Task: estimate the r2SCAN meta-GGA result for LaMg<sub>5</sub>Pd<sub>2</sub> [Immm, no. 71].
Answer: formation energy -0.5 eV per atom

Task: estimate the r2SCAN meta-GGA result for AsGeHf [P4/nmm, no. 129].
Answer: formation energy -0.7 eV per atom

Task: estimate the DFT (PBEsol) result for Bi<sub>3</sub>CuZr<sub>5</sub> [P6<sub>3</sub>/mcm, no. 193].
Answer: theoretical band gap 0.0 eV

Measurements on CoSi (P213) find a work function of 4.87 eV (polycrystal).
Task: estimate the r2SCAN meta-GGA result for the (210) surface of B20 cobalt monosilicide (treated as non-magnetic).
Answer: work function 4.9 eV